aminated monoclinic HfO2(001) with 3.8 nm⁻² of bridging NH2 and 3.8 nm⁻² of bridging OH, etch step *Hf + *NH2 + HCl(g) + H2O(g) → *Hf-Cl + H2O(g) + NH3(g) (HCl turning NH2 into NH3, with H2O as the proton's relay), 1.06 nm² supercell / rev-vdW-DF2//r2SCAN+rVV10 (remark: not checked against measurements; a better way to the gas may need less; the surface is metastable, as it has a lower form) / total desorption energy of both volatile products: 1.40 eV
a-SiO2 (4.1 Si-CH3/nm²), etch step (*O)2Si(CH3)2 + HF(g) + H2O(g) → (*O)2SiF(CH3) + CH4(g) + H2O(g) (HF replacing CH3, with H2O as the proton's relay), central Si with r(Si–O) = 1.64, 1.65 Å and r(Si–C) = 1.84, 1.85 Å before reaction, scissile bond 1.85 Å, A_cell = 1.45 nm² / RPBE//r2SCAN+rVV10 (remark: not checked against measurements; a better way to the gas may need less; may include the release of crowding strain; one patch of a glass that a learned potential made; one site of one small amorphous model) / energy cost of releasing both volatile products from the surface into the gas phase: -0.17 eV